{"compound": "HfSi", "space_group": "Fm-3m", "method": "sX-LDA", "calculated band gap [eV]": 0.00}
{"compound": "La₂PtCu₃Al₄", "space_group": "C222, no. 21", "system": "Sn_{Al} defect (site 2 of 3), 1 in 12", "method": "r2SCAN meta-GGA", "N(E) within ~0.4 eV of EF [states/eV per atom]": 0.570}